{"formula": "DyMn₆Sn₆", "sg": "P6/mmm, hexagonal", "xc": "r2SCAN", "shear modulus of elasticity [GPa]": 50, "modulus of elasticity [GPa]": 119}
{"formula": "Sr₄NiZn₃", "sg": "Pm, monoclinic", "xc": "r2SCAN", "shear modulus of elasticity [GPa]": 12, "modulus of elasticity [GPa]": 31}
{"formula": "Y3SiN", "sg": "P4/mbm", "xc": "PBEsol", "shear modulus of elasticity [GPa]": 54, "modulus of elasticity [GPa]": 137}
{"formula": "Cr₂Ta₂O₁₁", "sg": "R3̄m, rhombohedral", "xc": "r2SCAN", "shear modulus of elasticity [GPa]": 33, "modulus of elasticity [GPa]": 77}